Computed values

| Crystal | System | Method | Remark | Result |
|---|---|---|---|---|
| 2H-stacked MoSe₂ (P63/mmc) in which rhenium substitutes for 3.12% of the molybdenum atoms (impurity density 5.0×10²⁰ cm⁻³) | bulk layered crystal, periodic array of neutral dopants, at the undoped r2SCAN+rVV10 lattice, no spin-orbit coupling | TASK on r2SCAN+rVV10 geometries | not checked against measurements; its carriers are neither clearly free nor bound | M_tot per dopant 0.61 Bohr magnetons; spin magnetic moment at the Re site 0.24 Bohr magnetons; magnetic moment μ_NN on the neighbors of Re -0.01 Bohr magnetons |
| F-43m 3C-SiC with B impurities filling 3.12% of the C sites (N_B = 1.5×10²¹ cm⁻³) | periodic array of neutral dopants, at the undoped r2SCAN lattice, no spin-orbit coupling | LAK on r2SCAN geometries | not checked against measurements; its carriers are neither clearly free nor bound | M_tot per dopant 0.64 Bohr magnetons; spin magnetic moment at the B site 0.10 Bohr magnetons; magnetic moment μ_NN on the neighbors of B 0.06 Bohr magnetons |